First-principles data

[r2SCAN+rVV10] (C2H6OS)(CH2Cl2) (space group P-1, triclinic): electron density of states mass = 4.3 m_e, effective density of conduction states at 300 K = 2.2e+20 per cm³, distance to the next conduction band = 0.25 eV, hole mass = 11 m_e, hole density of states mass = 11 m_e, effective density of valence states at 300 K = 9.7e+20 per cm³
[r2SCAN+U] Li3MnFe2(BO3)3 (space group P1, triclinic): electron density of states mass = 0.66 m_e, effective density of conduction states at 300 K = 1.3e+19 per cm³, distance to the next conduction band of its spin = 0.49 eV, hole density of states mass = 26 m_e, effective density of valence states at 300 K = 3.4e+21 per cm³, distance to the next valence band of its spin = 0.02 eV
[DFT (r2SCAN)] BaSr3Ge2 (space group Pmc21, orthorhombic): electron density of states mass = 0.27 m_e, effective density of conduction states at 300 K = 3.4e+18 per cm³, distance to the next conduction band = 0.56 eV, hole mass = 0.34 m_e, hole density of states mass = 0.62 m_e, effective density of valence states at 300 K = 1.2e+19 per cm³
[DFT (r2SCAN)] ErTmO2Se (space group P21/m, monoclinic): electron density of states mass = 1.3 m_e, effective density of conduction states at 300 K = 3.7e+19 per cm³, distance to the next conduction band = 0.00 eV, hole mass = 0.81 m_e, hole density of states mass = 2.6 m_e, effective density of valence states at 300 K = 1.1e+20 per cm³
[r2SCAN+rVV10] C3H7N4Cl (space group C2/c, monoclinic): electron density of states mass = 5.1 m_e, effective density of conduction states at 300 K = 2.9e+20 per cm³, distance to the next conduction band = 0.03 eV, hole mass = 4.0 m_e, hole density of states mass = 5.6 m_e, effective density of valence states at 300 K = 3.3e+20 per cm³
[r2SCAN+rVV10] RbCrSnSe4 (space group Pm, monoclinic): electron density of states mass = 0.84 m_e, effective density of conduction states at 300 K = 1.9e+19 per cm³, distance to the next conduction band of its spin = 1.11 eV, hole mass = 1.0 m_e, hole density of states mass = 3.6 m_e, effective density of valence states at 300 K = 1.7e+20 per cm³
[r2SCAN+rVV10] C6H18Cl2N18NiO4 (space group P3, trigonal): electron density of states mass = 20 m_e, effective density of conduction states at 300 K = 2.3e+21 per cm³, distance to the next conduction band of its spin = 0.00 eV, distance to the conduction bottom of the other spin = 0.94 eV, hole density of states mass = 16 m_e, effective density of valence states at 300 K = 1.7e+21 per cm³
[DFT (r2SCAN)] GaAlTeO6 (space group P42nm, tetragonal): electron density of states mass = 0.35 m_e, effective density of conduction states at 300 K = 5.2e+18 per cm³, distance to the next conduction band = 1.35 eV, hole mass = 1.5 m_e, hole density of states mass = 1.4 m_e, effective density of valence states at 300 K = 4.2e+19 per cm³